Simulation summary

Calculations on ordered PbZr0.5Ti0.5O3 in I4mm, no. 107 with DD-RSH-CAM with spin-orbit coupling yield a calculated excess of the least direct gap over the band gap by DD-RSH-CAM of 0.53 eV. With DD-RSH-CAM with spin-orbit coupling, we obtain for Sb2S5 in P21, no. 4 a calculated excess of the least direct gap over the band gap by DD-RSH-CAM of 0.44 eV. With DD-RSH-CAM, we obtain for B2O3 in Pbcn, no. 60 a calculated excess of the least direct gap over the band gap by DD-RSH-CAM of 0.20 eV. Calculations on LiSrVO4 in I-4, no. 82 with DD-RSH-CAM with spin-orbit coupling yield a calculated excess of the least direct gap over the band gap by DD-RSH-CAM of 0.00 eV.